Calculated properties

Crystal  Space group  System  Functional  Remark  Formation energy [eV]
Ti$_{3}$Al$_{7}$  P-1, no. 2  neutral $\mathrm{V_{Al}}$ (site 1 of 4), 30-site supercell, μ_Al at the Al-rich limit  HSE06  doubtful: it includes the strain energy of another functional's geometry  1.88
TaW2Mo  Immm  neutral W-on-Ta antisite, 36-atom cell, from the pure elements  PBEsol  -  0.34
Bi3InTe6  Cmc21  neutral H interstitial, 40-atom cell, from the pure elements  PBEsol  -  0.43
YZrN$_{2}$  P4/mmm, no. 123  neutral $\mathrm{Zr_{Y}}$, 32-atom cell, chemical potentials of the pure elements  LDA  -  -0.35
Ga$_{4}$Al$_{4}$P$_{5}$As$_{3}$  Pmm2, no. 25  neutral $\mathrm{As_{i}}$, 32-atom cell, chemical potentials of the pure elements  MACE-MPA-0+D3(BJ) (machine-learned potential)  doubtful: the cell, or its vacuum, may be too small for this result  2.77
Al$_{2}$BiSbO$_{8}$  Cmmm, no. 65  neutral $\mathrm{V_{Al}}$, 24-atom cell, chemical potentials of the pure elements  PBEsol  -  13.07
In$_{3}$Ga$_{3}$Se$_{5}$Te  P3m1, no. 156  neutral $\mathrm{In_{Ga}}$ (site 1 of 3), 48-atom cell, chemical potentials of the pure elements  PBEsol+D3  doubtful: it includes the strain energy of another functional's geometry  0.19
Ga$_{3}$AlPAs$_{3}$  P3m1, no. 156  neutral $\mathrm{V_{Ga}}$ (next to 3 As and 1 P), 32-atom cell, chemical potentials of the pure elements  SCAN  doubtful: it includes the strain energy of another functional's geometry  3.60
Zr$_{3}$Nb$_{4}$N$_{7}$  Cm, no. 8  neutral $\mathrm{V_{Zr}}$ (site 1 of 3), 42-atom cell, chemical potentials of the pure elements  r2SCAN  -  2.15
La$_{2}$NiAg  P2$_{1}$/m, no. 11  neutral $\mathrm{La_{i}}$, 32-atom cell, chemical potentials of the pure elements  PBEsol  -  1.28
Ga$_{4}$NP$_{2}$Sb  P3m1, no. 156  neutral $\mathrm{Sb_{N}}$, 32-atom cell, chemical potentials of the pure elements  PBEsol  doubtful  -0.86
La2MnPt3As4  P-4m2  neutral Pt vacancy (4-fold site), 30-atom cell, from the pure elements  OFR2  not the ground state; doubtful: it includes the strain energy of another functional's geometry  1.10
LaAuS$_{2}$  Pc, no. 7  neutral $\mathrm{V_{S}}$ (next to 2 Au), 32-atom cell, chemical potentials of the pure elements  AM05  doubtful: it includes the strain energy of another functional's geometry  2.21
YScIn2N4  I4/mmm  neutral Y vacancy, 32-atom cell, from the pure elements  r2SCAN  -  9.59
Y$_{2}$TeSe  P6$_{3}$/mmc, no. 194  neutral $\mathrm{Y_{i}}$, 32-atom cell, chemical potentials of the pure elements  SG4  doubtful: it includes the strain energy of another functional's geometry  3.36
KV$_{5}$S$_{8}$  C2/m, no. 12  neutral $\mathrm{v_{V}}$ (site 2 of 3), 28-atom cell, chemical potentials of the pure elements  vdW-DF-cx  doubtful: it includes the strain energy of another functional's geometry  2.63
Ge$_{4}$Si$_{3}$C$_{3}$  Cm, no. 8  neutral $\mathrm{V_{Ge}}$ (next to 1 Ge and 3 Si), 30-atom cell, chemical potentials of the pure elements  PET-OMat-S (machine-learned potential)  doubtful: the cell's symmetry or starting geometry may have kept it from a lower structure  -0.77
AgSAsO  P2$_{1}$, no. 4  neutral $\mathrm{As_{S}}$ (site 1 of 2), 32-atom cell, chemical potentials of the pure elements  r²SCAN-L  doubtful: it includes the strain energy of another functional's geometry  1.44
SrCrF$_{4}$  I4/mcm, no. 140  neutral $\mathrm{V_{F}}$, 24-atom cell, chemical potentials of the pure elements  LAK  doubtful: it includes the strain energy of another functional's geometry  6.21
V$_{3}$Mo  Fm-3m, no. 225  neutral $\mathrm{v_{V}}$ (next to 8 V), 32-site supercell, μ_V at the V-rich limit  r2SCAN  -  2.87
Sr$_{2}$MoAlO$_{6}$  Fm-3m, no. 225  neutral $\mathrm{O_{i}}$, 40-atom cell, chemical potentials of the pure elements  PBEsol  -  0.82
TiV$_{3}$O$_{6}$  R3m, no. 160  neutral $\mathrm{C_{i}}$, 30-atom cell, chemical potentials of the pure elements  r2SCAN  -  3.83
SnSi$_{5}$N$_{8}$  Pm, no. 6  neutral $\mathrm{V_{Si}}$ (site 2 of 5), 28-atom cell, chemical potentials of the pure elements  LDA  doubtful: it includes the strain energy of another functional's geometry  7.49
In9GaSn2  P4/mmm  neutral Ga interstitial, 24-atom cell, from the pure elements  vdW-DF-cx  doubtful: it includes the strain energy of another functional's geometry  0.65